Computed values

Within r2SCAN on HSE06 geometries, the Zr_In–V_In center in bixbyite diindium trioxide in Ia3̄, #206 (charge -1, spin 1/2, on the In site with 6 O at a mean 2.18 Å and the In site with 6 O at a mean 2.19 Å, about C1 symmetry, nucleus: In with 6 O at 2.10 to 2.27 Å, 2.22 Å from the atom with the most spin) (remark: this charge is never the stable one; the sign means little, as η is near 1) is found to have a C_Q(¹¹⁵In) of 172 MHz.